Computed values

| Formula | Case | Method | Remark | Core-level Hf 4f7/2 binding energy (from the vacuum level of the adsorbate-free surface, calibrated to one measured line) [eV] |
|---|---|---|---|---|
| α-cristobalite SiO₂ (101) with silanol number αOH = 4.9 nm⁻² (single silanols) | Hf atom (in C6H18HfN3; bonded to 3 N, and to 2 O of the surface) of the adsorbed product of the step O-H* + HfCp(NMe2)3 → O-Hf(NMe2)3* + CpH, coverage 0.61 per nm² | HSE06 ΔSCF on r2SCAN+rVV10 geometries | its lab check passed, but had no case like this; its calibration, in a metal, may not carry over; the product may have lower forms; less sure for a transition metal in a compound | 21.04 |
| clean m-HfO₂(001) | surface Hf atom (bonded to 6 O, and to C of the adsorbate; 0.8 Å below the adsorbate-free surface's top heavy atom) beside reacted AlMe3 (split into C2H6Al (on Hf and O) and CH3 (on Hf)), coverage 0.95 per nm² | r2SCAN ΔSCF on r2SCAN+rVV10 geometries | its lab check passed, but had no case like this; the surface is metastable, as it has a lower form; its calibration, in a metal, may not carry over; other products may be lower; less sure for a transition metal in a compound | 22.18 |